Computed values

Formula, Space group, Case, Functional, Remark, Result
benzene chromium tricarbonyl, P2₁/m, -, LDA, doubtful, hole effective mass (harmonic mean over directions) 8.387 m₀
HfZrSeS5, Pm, -, r²SCAN+rVV10, -, hole effective mass (harmonic mean over directions) 0.669 m₀
Ge2Bi2Se5, -, sheet, TPSS, doubtful, hole effective mass (harmonic mean over directions) 0.959 m₀
Na₂SiAsP, Ima2, -, PBEsol, -, hole effective mass (harmonic mean over directions) 1.123 m₀
SbNO, I2₁2₁2₁, -1.5% [001] uniaxial strain, PBEsol, -, hole effective mass (harmonic mean over directions) 2.700 m₀; strain energy per atom 0.180 meV per atom; σ_uniaxial (tensile > 0) -0.191 GPa
MgAg₂ZrSe₄, I4̄, -, AM05, -, hole effective mass (harmonic mean over directions) 1.091 m₀
LuInH4F2, I4/mmm, -, r²SCAN, doubtful, hole effective mass (harmonic mean over directions) 0.501 m₀
Ra₂SH₂, I4/mmm, -, r²SCAN, -, hole effective mass (harmonic mean over directions) 1.678 m₀; optical transition energy (median) 6.551 eV
ZrSiC₂, P6₃mc, -, WC, -, hole effective mass (harmonic mean over directions) 0.747 m₀
Mo4Te7Se, Cm, -, r²SCAN, -, hole effective mass (harmonic mean over directions) 1.579 m₀
CuAlF4, P-43m, at 4 GPa, PBEsol, doubtful, hole effective mass (harmonic mean over directions) 7.977 m₀
C₂H₉N₄O₄P, Cc, -, r²SCAN+rVV10, doubtful, hole effective mass (harmonic mean over directions) 5.029 m₀